At the PBEsol level, GaAl2BAs4 [Pmm2] (remark: doubtful) shows a direction-averaged optical dielectric constant of 11.72, a directionally averaged lattice thermal conductivity κL at room temperature of 28.81 W/m·K, a directionally averaged lattice thermal conductivity at room temperature without isotope scattering of 29.16 W/m·K and a long-wavelength refractive index n∞ averaged over polarisation directions of 3.424.